Formula & Symmetry & Case & Functional & Result \\
\hline
orthorhombic NaNiO$_2$ & Pmmn & (1 0 0) slab, film thickness 8.4 Å & DFT (PBEsol) & DOS within ~0.2 eV of E$_F$ 0.580 states/eV per atom; near-E$_F$ spin polarization -47.16 %; largest on-site spin moment 1.384 μ_B \\
tetragonal Cu$_4$ZrS$_4$ & I-42m & (0 0 1) slab, film thickness 5.3 Å & DFT (PBEsol) & surface energy 0.44 J m-2 \\
hexagonal TiCoAl & P-62m & (10-10) slab, film thickness 13.9 Å & DFT (PBEsol) & magnetization M 0.01 μB per atom \\
Ta2PtAl3 & R-3m & neutral Pt-on-Al antisite, 24-atom cell & DFT (PBEsol) & DOS within ~0.4 eV of E$_F$ 0.547 states/eV per atom \\